Calculated properties

[G0W0@ωB97X-D3(BJ)//ωB97X-D3(BJ)] gaseous Hf(OiPr)3, name: triisopropoxohafnium (remark: not checked against measurements): binding energy of occupied level 1 (counted from the highest, with levels of like energy grouped) = 6.0 eV, binding energy of occupied level 2 (counted from the highest, with levels of like energy grouped) = 9.9 eV, binding energy of occupied level 3 (counted from the highest, with levels of like energy grouped) = 10.1 eV, binding energy of occupied level 4 (counted from the highest, with levels of like energy grouped) = 10.4 eV, binding energy of occupied level 5 (counted from the highest, with levels of like energy grouped) = 12.8 eV, binding energy of occupied level 6 (counted from the highest, with levels of like energy grouped) = 13.4 eV
[r2SCAN with a full core hole] amorphous Ga-Zn-O with Ga:Zn = 1:5, O atom (neighbours Ga at 1.89 Å (which has 4 O), Zn at 1.92 Å (3 O), Zn at 2.15 Å (4 O), Zn at 2.25 Å (5 O)), defect-free, quenched sample 3, 1 eV broadening, energy scale calibrated to ZnO's measured peak (remark: not checked against measurements; a learned potential made the glass): peak cross-section of the O K-edge absorption (the only peak) = 1.19 Mb
[r2SCAN+rVV10] one Xe atom on free-standing monolayer h-BN with a 13-atom hole (the three rings about one B) whose 9 rim atoms each carry one H (remark: r2SCAN+rVV10 missed its lab check on the few such cases measured): adsorption energy (in its physisorption well, negative if bound) = -0.215 eV, barrier to pass through the sheet from its physisorption well = 0.081 eV
[transition-state theory with Eckart tunneling on PBE0-D3(BJ)//ωB97X-D3(BJ)] gas-phase ligand exchange between GeH₄ and AlI₃ to form GeH₃I and AlHI₂ (remark: not checked against measurements): log10 of the rate constant in cm³ molecule⁻¹ s⁻¹ (100 °C, high-pressure limit) = -23.5, log10 of the rate constant in cm³ molecule⁻¹ s⁻¹ (200 °C, high-pressure limit) = -21.3, log10 of the rate constant in cm³ molecule⁻¹ s⁻¹ (300 °C, high-pressure limit) = -19.9, log10 of the rate constant in cm³ molecule⁻¹ s⁻¹ (400 °C, high-pressure limit) = -18.8